DFT results

formula & system & functional & remark & +4/+3 CTL referenced to the VBM of amorphous InGaZnO$_4$ [eV] \\
\hline
O vacancy with 2 N in place of 2 O beside it near the interface of amorphous SiO$_2$ on amorphous InGaZnO$_4$ & 6.4 Å into the amorphous InGaZnO4 from interface 1 & hybrid DFT (HSE06) & one site in one model; a metastable level; the glass itself may hold the carrier; a nearby site is lower; a lower state of another sort isn't counted; includes a wider rearrangement of the stack; an unsure charge correction; this method missed its lab check & 0.98 \\